Within G0W0@ωB97X-D3(BJ)//ωB97X-D3(BJ), gaseous Nb(NMe2)3 (name: tris(dimethylamido)niobium) (remark: not checked against measurements) is found to have a binding energy of occupied level 7, counted from the highest, with levels of like energy grouped of 11.2 eV, a binding energy of occupied level 8, counted from the highest, with levels of like energy grouped of 12.7 eV, a binding energy of occupied level 9, counted from the highest, with levels of like energy grouped of 13.0 eV, a binding energy of occupied level 10, counted from the highest, with levels of like energy grouped of 13.5 eV, a binding energy of occupied level 11, counted from the highest, with levels of like energy grouped of 13.7 eV and a binding energy of occupied level 12, counted from the highest, with levels of like energy grouped of 14.7 eV.
gaseous Ru(cod) (name: (1,5-cyclooctadiene)ruthenium) was studied in G0W0@ωB97X-D3(BJ)//ωB97X-D3(BJ) (remark: not checked against measurements), where its binding energy of occupied level 7, counted from the highest, with levels of like energy grouped equals 11.1 eV, its binding energy of occupied level 8, counted from the highest, with levels of like energy grouped equals 11.9 eV, its binding energy of occupied level 9, counted from the highest, with levels of like energy grouped equals 12.0 eV, its binding energy of occupied level 10, counted from the highest, with levels of like energy grouped equals 12.3 eV, its binding energy of occupied level 11, counted from the highest, with levels of like energy grouped equals 13.3 eV and its binding energy of occupied level 12, counted from the highest, with levels of like energy grouped equals 14.2 eV.
Within G0W0@ωB97X-D3(BJ)//ωB97X-D3(BJ), gaseous Al(NMe3) (name: (trimethylamine)aluminium) (remark: not checked against measurements) is found to have a binding energy of occupied level 7, counted from the highest, with levels of like energy grouped of 14.1 eV, a binding energy of occupied level 8, counted from the highest, with levels of like energy grouped of 15.0 eV, a binding energy of occupied level 9, counted from the highest, with levels of like energy grouped of 16.9 eV, a binding energy of occupied level 10, counted from the highest, with levels of like energy grouped of 17.4 eV, a binding energy of occupied level 11, counted from the highest, with levels of like energy grouped of 20.7 eV and a binding energy of occupied level 12, counted from the highest, with levels of like energy grouped of 23.8 eV.
gaseous Ir(O2CH)3 (name: tris(formato)iridium) was studied in G0W0@ωB97X-D3(BJ)//ωB97X-D3(BJ) (remark: not checked against measurements), where its binding energy of occupied level 7, counted from the highest, with levels of like energy grouped equals 14.2 eV, its binding energy of occupied level 8, counted from the highest, with levels of like energy grouped equals 15.5 eV, its binding energy of occupied level 9, counted from the highest, with levels of like energy grouped equals 16.1 eV, its binding energy of occupied level 10, counted from the highest, with levels of like energy grouped equals 16.7 eV, its binding energy of occupied level 11, counted from the highest, with levels of like energy grouped equals 17.2 eV and its binding energy of occupied level 12, counted from the highest, with levels of like energy grouped equals 17.7 eV.
gaseous Ta(OMe)5 (name: pentamethoxotantalum) was studied in G0W0@ωB97X-D3(BJ)//ωB97X-D3(BJ) (remark: not checked against measurements), where its binding energy of occupied level 7, counted from the highest, with levels of like energy grouped equals 14.3 eV, its binding energy of occupied level 8, counted from the highest, with levels of like energy grouped equals 14.6 eV, its binding energy of occupied level 9, counted from the highest, with levels of like energy grouped equals 14.9 eV, its binding energy of occupied level 10, counted from the highest, with levels of like energy grouped equals 15.2 eV, its binding energy of occupied level 11, counted from the highest, with levels of like energy grouped equals 15.3 eV and its binding energy of occupied level 12, counted from the highest, with levels of like energy grouped equals 15.6 eV.
Within G0W0@ωB97X-D3(BJ)//ωB97X-D3(BJ), gaseous ZrCl(OH)3 (name: chlorotrihydroxozirconium) (remark: not checked against measurements) is found to have a binding energy of occupied level 7, counted from the highest, with levels of like energy grouped of 17.1 eV, a binding energy of occupied level 8, counted from the highest, with levels of like energy grouped of 23.6 eV, a binding energy of occupied level 9, counted from the highest, with levels of like energy grouped of 30.3 eV and a binding energy of occupied level 10, counted from the highest, with levels of like energy grouped of 38.2 eV.
gaseous SnH2(iPr) (name: dihydrido(isopropyl)tin) was studied in G0W0@ωB97X-D3(BJ)//ωB97X-D3(BJ) (remark: not checked against measurements), where its binding energy of occupied level 7, counted from the highest, with levels of like energy grouped equals 12.4 eV, its binding energy of occupied level 8, counted from the highest, with levels of like energy grouped equals 13.8 eV, its binding energy of occupied level 9, counted from the highest, with levels of like energy grouped equals 14.2 eV, its binding energy of occupied level 10, counted from the highest, with levels of like energy grouped equals 14.6 eV, its binding energy of occupied level 11, counted from the highest, with levels of like energy grouped equals 15.5 eV and its binding energy of occupied level 12, counted from the highest, with levels of like energy grouped equals 16.1 eV.
Within G0W0@ωB97X-D3(BJ)//ωB97X-D3(BJ), gaseous CrOF (name: fluorooxochromium) (remark: not checked against measurements) is found to have a binding energy of occupied level 7, counted from the highest, with levels of like energy grouped of 13.4 eV, a binding energy of occupied level 8, counted from the highest, with levels of like energy grouped of 13.4 eV, a binding energy of occupied level 9, counted from the highest, with levels of like energy grouped of 14.7 eV, a binding energy of occupied level 10, counted from the highest, with levels of like energy grouped of 14.9 eV, a binding energy of occupied level 11, counted from the highest, with levels of like energy grouped of 15.5 eV and a binding energy of occupied level 12, counted from the highest, with levels of like energy grouped of 15.9 eV.
Within G0W0@ωB97X-D3(BJ)//ωB97X-D3(BJ), gaseous Ir(EtCp)(cod) (name: (1,5-cyclooctadiene)(ethylcyclopentadienyl)iridium) (remark: not checked against measurements) is found to have a binding energy of occupied level 7, counted from the highest, with levels of like energy grouped of 10.0 eV, a binding energy of occupied level 8, counted from the highest, with levels of like energy grouped of 10.9 eV, a binding energy of occupied level 9, counted from the highest, with levels of like energy grouped of 12.0 eV, a binding energy of occupied level 10, counted from the highest, with levels of like energy grouped of 12.3 eV, a binding energy of occupied level 11, counted from the highest, with levels of like energy grouped of 12.4 eV and a binding energy of occupied level 12, counted from the highest, with levels of like energy grouped of 12.7 eV.
gaseous Mo(PF3)2 (name: bis(trifluorophosphine)molybdenum) was studied in G0W0@ωB97X-D3(BJ)//ωB97X-D3(BJ) (remark: not checked against measurements; a ground state's spin is unsure), where its binding energy of occupied level 7, counted from the highest, with levels of like energy grouped equals 12.4 eV, its binding energy of occupied level 8, counted from the highest, with levels of like energy grouped equals 13.1 eV, its binding energy of occupied level 9, counted from the highest, with levels of like energy grouped equals 15.1 eV, its binding energy of occupied level 10, counted from the highest, with levels of like energy grouped equals 15.5 eV, its binding energy of occupied level 11, counted from the highest, with levels of like energy grouped equals 16.6 eV and its binding energy of occupied level 12, counted from the highest, with levels of like energy grouped equals 17.6 eV.
gaseous MoEtCl (name: chloro(ethyl)molybdenum) was studied in G0W0@ωB97X-D3(BJ)//ωB97X-D3(BJ) (remark: not checked against measurements), where its binding energy of occupied level 7, counted from the highest, with levels of like energy grouped equals 11.3 eV, its binding energy of occupied level 8, counted from the highest, with levels of like energy grouped equals 11.8 eV, its binding energy of occupied level 9, counted from the highest, with levels of like energy grouped equals 13.4 eV, its binding energy of occupied level 10, counted from the highest, with levels of like energy grouped equals 14.2 eV, its binding energy of occupied level 11, counted from the highest, with levels of like energy grouped equals 15.7 eV and its binding energy of occupied level 12, counted from the highest, with levels of like energy grouped equals 16.3 eV.
Within G0W0@ωB97X-D3(BJ)//ωB97X-D3(BJ), gaseous Ir(allyl)(CO) (name: (allyl)(carbonyl)iridium) (remark: not checked against measurements) is found to have a binding energy of occupied level 7, counted from the highest, with levels of like energy grouped of 13.6 eV, a binding energy of occupied level 8, counted from the highest, with levels of like energy grouped of 14.1 eV, a binding energy of occupied level 9, counted from the highest, with levels of like energy grouped of 15.0 eV, a binding energy of occupied level 10, counted from the highest, with levels of like energy grouped of 15.1 eV, a binding energy of occupied level 11, counted from the highest, with levels of like energy grouped of 15.7 eV and a binding energy of occupied level 12, counted from the highest, with levels of like energy grouped of 16.8 eV.
gaseous W(PF3) (name: (trifluorophosphine)tungsten) was studied in G0W0@ωB97X-D3(BJ)//ωB97X-D3(BJ) (remark: not checked against measurements; a ground state's spin is unsure), where its binding energy of occupied level 7, counted from the highest, with levels of like energy grouped equals 12.7 eV, its binding energy of occupied level 8, counted from the highest, with levels of like energy grouped equals 13.1 eV, its binding energy of occupied level 9, counted from the highest, with levels of like energy grouped equals 14.9 eV, its binding energy of occupied level 10, counted from the highest, with levels of like energy grouped equals 15.4 eV, its binding energy of occupied level 11, counted from the highest, with levels of like energy grouped equals 15.6 eV and its binding energy of occupied level 12, counted from the highest, with levels of like energy grouped equals 16.5 eV.
gaseous As(NH2)3 (name: triaminoarsine) was studied in G0W0@ωB97X-D3(BJ)//ωB97X-D3(BJ), where its binding energy of occupied level 7, counted from the highest, with levels of like energy grouped equals 16.2 eV, its binding energy of occupied level 8, counted from the highest, with levels of like energy grouped equals 16.7 eV and its binding energy of occupied level 9, counted from the highest, with levels of like energy grouped equals 19.2 eV.
gaseous SiClBrI (name: bromochloroiodosilyl radical) was studied in G0W0@ωB97X-D3(BJ)//ωB97X-D3(BJ) (remark: not checked against measurements), where its binding energy of occupied level 7, counted from the highest, with levels of like energy grouped equals 12.2 eV, its binding energy of occupied level 8, counted from the highest, with levels of like energy grouped equals 12.9 eV, its binding energy of occupied level 9, counted from the highest, with levels of like energy grouped equals 13.3 eV, its binding energy of occupied level 10, counted from the highest, with levels of like energy grouped equals 13.6 eV, its binding energy of occupied level 11, counted from the highest, with levels of like energy grouped equals 13.9 eV and its binding energy of occupied level 12, counted from the highest, with levels of like energy grouped equals 14.2 eV.
gaseous TaCl5(OH2) (name: aquapentachlorotantalum) was studied in G0W0@ωB97X-D3(BJ)//ωB97X-D3(BJ) (remark: not checked against measurements), where its binding energy of occupied level 7, counted from the highest, with levels of like energy grouped equals 13.4 eV, its binding energy of occupied level 8, counted from the highest, with levels of like energy grouped equals 13.4 eV, its binding energy of occupied level 9, counted from the highest, with levels of like energy grouped equals 13.6 eV, its binding energy of occupied level 10, counted from the highest, with levels of like energy grouped equals 14.0 eV, its binding energy of occupied level 11, counted from the highest, with levels of like energy grouped equals 14.5 eV and its binding energy of occupied level 12, counted from the highest, with levels of like energy grouped equals 15.5 eV.